First-principles data

Crystal  Symmetry  Method  High-frequency dielectric constant ε$_∞$ used in the polaron model
MgZnSe$_2$  I$\bar{4}$2d  perturbation theory for the dielectric response (r²SCAN)  5.18
BaY$_2$Te$_4$  Pnma  perturbation theory for the dielectric response (r²SCAN)  7.52
AgAl$_2$AsSe$_2$  I$\bar{4}$m2  perturbation theory for the dielectric response (r²SCAN)  6.71
MgSeS  Pmn2$_1$  perturbation theory for the dielectric response (r²SCAN)  5.72
BaMg$_2$P$_2$  P$\bar{3}$m1  perturbation theory for the dielectric response (r²SCAN)  7.24
zinc gallium selenide  P$\bar{4}$2m  perturbation theory for the dielectric response (r²SCAN)  6.90
KYSe2  R-3m  perturbation theory for the dielectric response (r²SCAN)  4.97
LuHS  P$\bar{6}$m2  perturbation theory for the dielectric response (r²SCAN)  7.48